Relaxed structures from a DFT study of interstitial H at the Ga core of the perfect 60° dislocation in GaAs (F-43m)

They can include metastable forms and reference structures, such as a clean host or a free molecule. Learned potentials proposed many of the starting structures, and made any amorphous part.

The defect in the dipole's cell (As288Ga288H, charge +3), relaxed in r2SCAN:
577
Lattice="18.9511 -19.7375 -0.8986 22.6495 19.7375 0.508 0 0 16.0337" pbc="T T T"
As 24.788 -0.446 -0.248
As 23.008 -3.712 0.005
Ga 18.333 -2.874 -0.013
Ga 25.316 -2.881 0.004
Ga 23.182 -6.177 0.136
As 16.091 -3.748 0.078
As 20.645 -16.858 0.214
Ga 23.026 -16.023 0.208
As 23.191 -13.557 0.238
As 25.607 -10.277 0.229
Ga 20.932 -9.453 0.221
As 20.873 -6.991 0.158
As 27.956 -6.93 0.203
Ga 16.271 -6.188 0.219
As 30.334 -3.46 0.176
Ga 16.131 -16.03 0.273
As 16.279 -13.577 0.332
Ga 25.555 -12.767 0.251
Ga 18.585 -12.738 0.268
As 18.626 -10.282 0.268
Ga 27.954 -9.45 0.269
Ga 30.3 -6.02 0.268
Ga 14.077 -9.474 0.387
As 14.013 -7.053 0.389
Ga 11.642 -3.009 0.408
As 11.134 -0.637 0.38
As 11.79 -10.277 0.517
Ga 32.858 -2.78 0.503
Ga 9.476 -6.363 0.622
As 7.162 -7.046 0.73
As 40.426 -0.435 0.669
As 33.49 -0.338 0.719
Ga 35.926 0.451 0.699
As 9.469 -3.982 0.752
As 36.463 2.873 0.845
Ga 5.171 -2.851 0.882
Ga 32.21 4 0.984
Ga 34.459 7.059 0.964
As 5.706 -0.436 1.076
Ga 8.129 0.338 1.068
Ga 1.197 0.445 1.051
As 8.82 2.746 1.139
As 32.141 6.381 1.067
As 29.925 3.264 1.166
As 11.314 6 1.25
Ga 27.556 7.082 1.244
Ga 29.815 10.285 1.168
Ga 11.354 3.452 1.265
Ga 13.649 6.918 1.326
As 13.657 9.439 1.274
As 27.522 9.5 1.262
Ga 16 10.265 1.349
Ga 25.33 13.593 1.343
Ga 25.441 3.747 1.411
As 18.403 6.152 1.407
As 25.311 6.19 1.356
Ga 20.707 6.982 1.404
As 20.667 9.444 1.378
Ga 22.97 10.282 1.353
As 23.027 12.74 1.384
As 16.064 12.755 1.355
Ga 18.423 13.552 1.399
As 25.505 16.044 1.427
As 14.441 -0.535 1.542
As 16.25 2.836 1.461
As 23.209 2.86 1.504
Ga 18.552 3.686 1.491
As 18.622 16.019 1.463
Ga 20.996 16.864 1.47
As 21.358 -0.44 1.745
As 28.182 -0.442 1.724
Ga 16.674 0.391 1.664
Ga 23.615 0.422 1.726
Ga 29.992 1.016 1.785
As 19.513 -3.713 2.014
Ga 21.794 -2.881 1.979
As 26.599 -3.668 2.061
Ga 14.927 -2.917 2.062
Ga 28.967 -2.845 2.125
Ga 19.54 -16.019 2.225
Ga 22.044 -12.733 2.242
As 22.095 -10.267 2.229
Ga 24.426 -9.457 2.223
As 17.421 -7.009 2.225
As 24.388 -6.98 2.158
Ga 19.702 -6.169 2.154
Ga 26.717 -6.153 2.184
As 17.203 -16.881 2.265
As 19.713 -13.561 2.266
As 29.118 -10.324 2.293
Ga 17.489 -9.456 2.277
As 31.476 -6.899 2.307
Ga 15.191 -12.723 2.35
As 15.203 -10.29 2.378
Ga 12.873 -6.26 2.409
As 12.742 -3.848 2.395
Ga 10.643 -9.515 2.544
Ga 33.853 -6.138 2.455
As 34.019 -3.648 2.508
As 10.614 -7.118 2.601
Ga 36.455 -2.867 2.573
As 36.971 -0.433 2.695
Ga 39.357 0.424 2.681
Ga 6.074 -6.203 2.756
Ga 8.461 -3.085 2.795
Ga 32.88 0.766 2.802
As 6.16 -3.773 2.863
H 31.126 0.573 2.893
Ga 35.489 3.803 2.872
As 33.172 3.138 2.999
As 35.546 6.222 2.952
As 9.044 -0.72 3.096
As 2.27 -0.412 3.05
Ga 4.647 0.441 3.078
As 5.204 2.866 3.11
Ga 7.652 3.623 3.137
Ga 31.001 7.125 3.1
Ga 28.738 3.938 3.238
As 7.759 6.112 3.162
As 28.715 6.338 3.24
Ga 10.139 6.886 3.233
As 30.967 9.523 3.151
As 12.665 2.708 3.308
Ga 12.487 10.307 3.258
Ga 26.391 10.31 3.282
As 26.425 12.745 3.332
Ga 13.145 0.244 3.425
As 26.592 2.911 3.423
Ga 14.985 3.637 3.422
As 14.877 6.121 3.354
As 21.879 6.16 3.414
Ga 17.203 6.964 3.398
Ga 24.157 7.009 3.365
As 17.178 9.441 3.362
As 24.111 9.458 3.35
Ga 19.506 10.261 3.382
As 19.571 12.729 3.401
Ga 21.899 13.565 3.396
Ga 24.433 16.893 3.444
As 19.763 2.857 3.52
Ga 22.038 3.704 3.494
As 22.099 16.024 3.466
As 17.894 -0.442 3.715
Ga 20.157 0.412 3.709
Ga 27.042 0.499 3.731
As 24.822 -0.436 3.771
As 23.012 -3.708 4.013
Ga 18.333 -2.875 3.995
Ga 25.321 -2.876 4.023
Ga 23.184 -6.173 4.146
As 16.091 -3.748 4.086
As 20.646 -16.858 4.223
Ga 23.026 -16.023 4.217
As 23.191 -13.557 4.246
As 25.607 -10.276 4.238
Ga 20.933 -9.451 4.23
As 20.875 -6.989 4.167
As 27.957 -6.929 4.214
Ga 16.27 -6.189 4.228
As 30.339 -3.454 4.208
Ga 16.133 -16.03 4.282
As 16.281 -13.577 4.342
Ga 25.556 -12.767 4.26
Ga 18.587 -12.737 4.277
As 18.627 -10.281 4.277
Ga 27.955 -9.449 4.278
Ga 30.301 -6.017 4.283
Ga 14.074 -9.476 4.397
As 14.012 -7.054 4.397
Ga 11.642 -3.008 4.417
As 11.134 -0.637 4.388
As 11.788 -10.283 4.526
Ga 32.877 -2.771 4.505
Ga 9.476 -6.362 4.631
As 7.162 -7.045 4.738
As 40.427 -0.435 4.678
Ga 35.958 0.445 4.731
As 9.469 -3.982 4.761
As 33.544 -0.351 4.804
Ga 5.171 -2.851 4.89
As 36.469 2.872 4.859
Ga 34.452 7.051 4.978
As 5.705 -0.436 5.085
Ga 8.128 0.338 5.077
Ga 1.198 0.445 5.059
As 8.82 2.746 5.147
Ga 32.128 3.986 5.061
As 32.136 6.369 5.08
As 29.905 3.109 5.182
Ga 29.815 10.287 5.178
Ga 11.354 3.452 5.274
As 11.314 6 5.258
Ga 13.649 6.918 5.335
Ga 27.555 7.091 5.266
As 13.657 9.439 5.284
As 27.52 9.507 5.273
Ga 25.442 3.744 5.429
As 18.402 6.152 5.416
As 25.312 6.189 5.365
Ga 20.707 6.982 5.413
As 20.667 9.444 5.386
Ga 16 10.265 5.358
Ga 22.97 10.282 5.362
As 23.027 12.74 5.392
As 16.064 12.755 5.366
Ga 18.423 13.552 5.407
Ga 25.33 13.593 5.352
As 25.505 16.045 5.435
As 16.25 2.836 5.469
As 23.208 2.859 5.513
Ga 18.552 3.686 5.5
As 18.622 16.019 5.473
Ga 20.996 16.864 5.478
As 14.441 -0.535 5.55
Ga 16.674 0.391 5.672
Ga 23.62 0.42 5.736
As 21.361 -0.439 5.752
As 28.28 -0.363 5.774
As 19.513 -3.713 6.022
Ga 21.794 -2.88 5.987
As 26.602 -3.661 6.069
Ga 14.927 -2.917 6.07
Ga 28.946 -2.783 6.134
Ga 30.264 0.901 6.105
Ga 19.541 -16.019 6.234
As 22.096 -10.266 6.237
Ga 24.427 -9.455 6.232
As 17.421 -7.009 6.233
As 24.389 -6.977 6.166
Ga 19.702 -6.169 6.162
Ga 26.718 -6.144 6.194
As 17.204 -16.881 6.275
As 19.714 -13.561 6.275
Ga 22.044 -12.732 6.251
As 29.118 -10.323 6.302
Ga 17.489 -9.456 6.285
As 31.477 -6.897 6.319
Ga 15.188 -12.724 6.359
As 15.203 -10.291 6.387
Ga 12.873 -6.26 6.418
As 12.742 -3.848 6.403
Ga 33.853 -6.133 6.465
As 34.014 -3.645 6.523
Ga 10.642 -9.516 6.553
As 10.614 -7.118 6.61
Ga 36.453 -2.87 6.584
As 36.99 -0.441 6.721
Ga 39.365 0.422 6.696
Ga 6.073 -6.202 6.765
Ga 8.46 -3.085 6.804
Ga 32.569 0.741 6.819
As 6.159 -3.773 6.872
Ga 35.474 3.798 6.881
As 33.183 3.089 7.008
As 35.545 6.217 6.961
As 9.043 -0.72 7.104
As 2.268 -0.411 7.06
Ga 4.646 0.441 7.087
As 5.204 2.866 7.118
Ga 7.652 3.623 7.146
Ga 30.996 7.125 7.108
Ga 28.756 3.916 7.194
As 7.759 6.113 7.17
As 28.717 6.32 7.245
Ga 10.139 6.886 7.242
As 30.965 9.524 7.161
As 12.665 2.708 7.316
Ga 12.487 10.309 7.267
Ga 26.39 10.313 7.293
As 26.425 12.747 7.342
Ga 13.144 0.244 7.433
As 26.597 2.914 7.435
Ga 14.985 3.637 7.43
As 14.877 6.121 7.362
As 21.879 6.16 7.422
Ga 17.203 6.964 7.407
Ga 24.157 7.008 7.373
As 17.178 9.442 7.371
As 24.11 9.458 7.359
Ga 19.506 10.262 7.39
As 19.571 12.73 7.41
Ga 21.898 13.565 7.405
As 19.762 2.857 7.529
Ga 22.037 3.704 7.503
As 22.098 16.025 7.475
Ga 24.432 16.894 7.453
As 17.895 -0.442 7.722
Ga 20.158 0.411 7.716
Ga 27.039 0.496 7.724
As 24.82 -0.435 7.78
As 23.011 -3.708 8.022
Ga 18.333 -2.875 8.003
Ga 25.319 -2.873 8.027
As 16.091 -3.748 8.094
As 20.646 -16.858 8.232
Ga 23.026 -16.023 8.225
As 25.608 -10.275 8.247
Ga 20.932 -9.452 8.238
As 20.875 -6.989 8.175
As 27.958 -6.925 8.222
Ga 16.27 -6.189 8.236
Ga 23.183 -6.173 8.154
As 30.336 -3.442 8.205
Ga 16.127 -16.033 8.29
As 16.28 -13.579 8.35
As 23.191 -13.557 8.255
Ga 25.556 -12.766 8.268
Ga 18.585 -12.739 8.285
As 18.627 -10.282 8.285
Ga 27.955 -9.445 8.287
Ga 30.299 -6.002 8.289
Ga 14.073 -9.477 8.404
As 14.012 -7.055 8.406
Ga 11.642 -3.009 8.425
As 11.133 -0.637 8.397
As 11.787 -10.285 8.534
Ga 32.869 -2.746 8.517
Ga 9.476 -6.363 8.639
As 7.162 -7.044 8.747
As 40.429 -0.436 8.694
Ga 35.914 0.446 8.722
As 9.469 -3.982 8.769
As 33.505 -0.324 8.766
Ga 5.17 -2.85 8.899
As 36.465 2.867 8.864
Ga 32.139 3.976 9.037
Ga 34.447 7.049 8.984
As 5.705 -0.436 9.094
Ga 8.128 0.339 9.086
Ga 1.198 0.444 9.071
As 32.133 6.362 9.086
As 8.82 2.747 9.156
As 29.905 3.113 9.169
Ga 29.814 10.287 9.186
Ga 11.354 3.452 9.282
As 11.314 6.001 9.267
Ga 13.649 6.919 9.343
Ga 27.559 7.083 9.265
As 13.657 9.44 9.292
As 27.521 9.502 9.28
Ga 25.442 3.746 9.43
As 18.402 6.152 9.424
As 25.311 6.19 9.372
Ga 20.707 6.982 9.421
As 20.667 9.444 9.395
Ga 16 10.267 9.367
Ga 22.97 10.282 9.37
As 23.027 12.74 9.401
As 16.063 12.757 9.375
Ga 18.422 13.553 9.417
Ga 25.329 13.594 9.361
As 25.504 16.046 9.444
As 16.249 2.836 9.477
As 23.207 2.86 9.521
Ga 18.552 3.687 9.508
As 18.621 16.019 9.485
Ga 20.995 16.864 9.488
As 14.441 -0.536 9.558
Ga 16.673 0.39 9.679
Ga 23.617 0.421 9.74
As 21.359 -0.439 9.76
As 28.273 -0.363 9.774
As 19.512 -3.713 10.031
Ga 21.793 -2.88 9.994
As 26.6 -3.66 10.075
Ga 14.927 -2.918 10.079
Ga 28.944 -2.778 10.132
Ga 30.265 0.899 10.078
Ga 19.539 -16.02 10.242
As 22.095 -10.267 10.245
Ga 24.426 -9.455 10.24
As 17.421 -7.009 10.242
As 24.389 -6.978 10.174
Ga 19.701 -6.169 10.17
Ga 26.716 -6.143 10.2
As 17.202 -16.883 10.282
As 19.713 -13.562 10.283
Ga 22.043 -12.733 10.259
As 29.118 -10.322 10.31
Ga 17.488 -9.457 10.293
As 31.475 -6.893 10.323
Ga 15.186 -12.726 10.365
As 15.202 -10.292 10.395
Ga 12.872 -6.26 10.425
As 12.742 -3.849 10.411
Ga 33.851 -6.127 10.473
As 34.01 -3.639 10.529
Ga 10.641 -9.516 10.559
As 10.614 -7.119 10.618
Ga 36.446 -2.865 10.592
As 36.963 -0.432 10.718
Ga 39.348 0.422 10.702
Ga 6.073 -6.202 10.774
Ga 8.46 -3.085 10.812
Ga 32.564 0.728 10.807
As 6.16 -3.773 10.88
Ga 35.465 3.793 10.883
As 33.175 3.082 11.004
As 35.543 6.214 10.966
As 9.044 -0.72 11.112
As 2.27 -0.412 11.07
Ga 4.647 0.441 11.096
As 5.204 2.866 11.127
Ga 30.996 7.123 11.109
Ga 7.652 3.623 11.155
Ga 28.757 3.91 11.183
As 7.76 6.113 11.179
As 28.718 6.316 11.249
As 30.965 9.522 11.168
As 12.665 2.708 11.325
Ga 10.139 6.888 11.25
Ga 12.487 10.312 11.275
Ga 26.39 10.311 11.299
As 26.425 12.746 11.35
Ga 13.145 0.244 11.442
As 26.596 2.915 11.438
Ga 14.985 3.637 11.439
As 14.877 6.121 11.371
As 21.879 6.16 11.43
Ga 17.203 6.964 11.415
Ga 24.157 7.009 11.379
As 17.178 9.442 11.38
As 24.11 9.458 11.367
Ga 19.506 10.262 11.399
As 19.571 12.729 11.419
Ga 21.899 13.565 11.414
As 19.762 2.858 11.537
Ga 22.037 3.705 11.509
As 22.098 16.024 11.485
Ga 24.432 16.893 11.462
As 17.891 -0.443 11.73
Ga 20.153 0.411 11.722
Ga 27.036 0.497 11.718
As 24.817 -0.435 11.785
As 23.01 -3.709 12.029
Ga 18.332 -2.875 12.011
Ga 25.317 -2.873 12.03
As 16.09 -3.749 12.103
As 20.645 -16.858 12.24
Ga 23.025 -16.023 12.234
Ga 20.932 -9.452 12.246
As 20.874 -6.99 12.184
As 27.957 -6.926 12.228
Ga 16.269 -6.19 12.244
Ga 23.183 -6.174 12.161
As 30.332 -3.444 12.209
Ga 16.128 -16.033 12.296
As 23.191 -13.557 12.263
Ga 25.556 -12.766 12.277
Ga 18.584 -12.739 12.293
As 18.626 -10.282 12.293
As 25.607 -10.276 12.254
Ga 27.954 -9.446 12.294
Ga 30.297 -6.004 12.295
As 16.279 -13.579 12.357
Ga 14.073 -9.477 12.412
As 14.011 -7.055 12.414
Ga 11.642 -3.009 12.433
As 11.134 -0.637 12.405
As 11.787 -10.284 12.542
Ga 32.862 -2.749 12.524
Ga 9.476 -6.363 12.647
As 40.423 -0.435 12.697
Ga 35.903 0.447 12.73
As 7.162 -7.045 12.755
As 9.469 -3.982 12.777
As 33.485 -0.322 12.775
Ga 5.171 -2.851 12.907
As 36.465 2.867 12.867
Ga 32.141 3.981 13.027
Ga 34.449 7.049 12.989
As 5.707 -0.436 13.102
Ga 8.13 0.339 13.094
Ga 1.195 0.444 13.078
As 32.134 6.365 13.09
As 8.82 2.747 13.164
As 29.907 3.113 13.166
Ga 29.814 10.286 13.193
Ga 11.354 3.452 13.29
As 11.314 6.001 13.275
Ga 27.558 7.084 13.265
As 13.657 9.44 13.299
As 27.521 9.502 13.287
Ga 25.443 3.746 13.433
As 18.402 6.151 13.433
As 25.312 6.191 13.38
Ga 13.649 6.919 13.351
Ga 20.707 6.982 13.429
As 20.667 9.444 13.403
Ga 15.999 10.267 13.375
Ga 22.97 10.282 13.379
As 23.027 12.74 13.41
As 16.063 12.757 13.381
Ga 18.421 13.554 13.425
Ga 25.33 13.593 13.369
As 16.249 2.836 13.486
As 23.208 2.861 13.529
Ga 18.552 3.686 13.516
As 18.619 16.021 13.49
As 25.505 16.044 13.452
Ga 20.993 16.864 13.497
As 14.441 -0.536 13.567
Ga 16.673 0.39 13.689
Ga 23.604 0.421 13.738
As 21.35 -0.441 13.765
As 28.264 -0.369 13.771
As 19.512 -3.714 14.039
Ga 21.792 -2.882 14.002
As 26.597 -3.664 14.081
Ga 14.927 -2.918 14.087
Ga 28.94 -2.786 14.135
Ga 30.246 0.903 14.079
Ga 24.426 -9.456 14.248
As 17.42 -7.009 14.25
As 24.388 -6.979 14.182
Ga 19.701 -6.17 14.178
Ga 26.716 -6.147 14.207
As 17.2 -16.882 14.29
Ga 19.538 -16.02 14.25
As 19.712 -13.562 14.291
Ga 22.043 -12.733 14.267
As 22.095 -10.267 14.254
As 29.118 -10.323 14.317
Ga 17.488 -9.457 14.301
As 31.477 -6.898 14.328
Ga 15.188 -12.725 14.373
As 15.203 -10.291 14.403
Ga 12.873 -6.26 14.434
As 12.742 -3.849 14.42
Ga 33.851 -6.131 14.481
As 34.009 -3.641 14.534
Ga 10.642 -9.516 14.567
As 10.614 -7.119 14.626
Ga 36.447 -2.868 14.6
As 36.965 -0.434 14.719
Ga 39.351 0.423 14.709
Ga 6.074 -6.203 14.782
Ga 8.461 -3.085 14.82
Ga 32.547 0.743 14.812
As 6.16 -3.774 14.889
Ga 35.48 3.797 14.887
As 33.186 3.084 14.992
As 35.544 6.217 14.974
As 9.044 -0.72 15.121
As 2.269 -0.412 15.076
Ga 4.647 0.441 15.103
As 5.204 2.866 15.135
Ga 30.999 7.123 15.113
Ga 7.652 3.623 15.163
Ga 28.746 3.918 15.163
As 7.759 6.113 15.187
As 30.965 9.522 15.176
As 12.665 2.708 15.333
As 28.716 6.322 15.255
Ga 10.139 6.886 15.258
Ga 12.487 10.308 15.282
Ga 26.391 10.31 15.307
As 26.595 2.913 15.448
Ga 14.985 3.637 15.447
As 14.877 6.121 15.379
As 21.879 6.16 15.439
Ga 17.203 6.964 15.423
Ga 24.157 7.009 15.387
As 17.178 9.442 15.387
As 24.111 9.458 15.376
Ga 19.506 10.262 15.407
As 19.571 12.729 15.426
As 26.425 12.745 15.358
Ga 21.899 13.565 15.422
Ga 13.145 0.244 15.45
As 19.763 2.858 15.546
Ga 22.037 3.704 15.518
As 22.099 16.024 15.491
Ga 24.433 16.893 15.469
As 17.894 -0.442 15.74
Ga 20.157 0.412 15.734
Ga 26.993 0.489 15.69
